Simulation summary

Zr<sub>2</sub>RuSi<sub>2</sub> [Immm, No. 71], +1% uniaxial strain along [001]
functional: PET-OMat-S (machine-learned potential)
total energy per atom referenced to zero strain: 1.319 meV per atom
applied uniaxial stress (σ > 0 for tension): 2.498 GPa

YPb2 [Cmcm], +1.5% biaxial strain in the (100) plane
functional: LDA
total energy per atom referenced to zero strain: 3.690 meV per atom
average in-plane stress (tensile positive): 1.494 GPa

YNbN2 [P63/mmc], +4.5% biaxial strain in the (0001) plane, other dimensions held
functional: mBEEF
total energy per atom referenced to zero strain: 78.39 meV per atom
average in-plane stress (tensile positive): 21.55 GPa

BaCN<sub>2</sub> [R-3m, No. 166], +0.5% biaxial strain in the (0001) plane
functional: PET-OMat-S (machine-learned potential)
total energy per atom referenced to zero strain: 0.203 meV per atom
average in-plane stress (tensile positive): 0.315 GPa

CdHgS<sub>2</sub> [I-42d, No. 122], +1.5% biaxial strain in the (100) plane
functional: SevenNet-0+D3(BJ) (machine-learned potential)
total energy per atom referenced to zero strain: 0.848 meV per atom
average in-plane stress (tensile positive): 0.352 GPa

Cd<sub>6</sub>Te<sub>5</sub>Se [Cm, No. 8], +2.25% biaxial strain in the (010) plane
functional: MACE-MPA-0 (machine-learned potential)
total energy per atom referenced to zero strain: 6.178 meV per atom
average in-plane stress (tensile positive): 1.247 GPa

Fr2AgGaF6 [Fm-3m], +1.5% biaxial strain in the (111) plane, other dimensions held
functional: r²SCAN
total energy per atom referenced to zero strain: 2.596 meV per atom
average in-plane stress (tensile positive): 1.529 GPa

MgCdO<sub>2</sub> [R3m, No. 160], +2.4% biaxial strain in the (0001) plane
functional: rVV10
total energy per atom referenced to zero strain: 7.956 meV per atom
average in-plane stress (tensile positive): 3.671 GPa

BSe [R-3m, No. 166], +1.6% biaxial strain in the (0001) plane
functional: LDA
total energy per atom referenced to zero strain: 6.863 meV per atom
average in-plane stress (tensile positive): 4.418 GPa

Sc3Al2N5 [R-3m], +1% biaxial strain in the (0001) plane
functional: r²SCAN
total energy per atom referenced to zero strain: 3.529 meV per atom
average in-plane stress (tensile positive): 5.476 GPa

B1 AlN, +2.4% biaxial strain in the (001) plane, other dimensions held
functional: MEAM (force field)
total energy per atom referenced to zero strain: 17.77 meV per atom
average in-plane stress (tensile positive): 12.70 GPa

PbGe2Te3 [Cm], +2% biaxial strain in the (001) plane, other dimensions held
functional: PBEsol
total energy per atom referenced to zero strain: 5.936 meV per atom
average in-plane stress (tensile positive): 1.567 GPa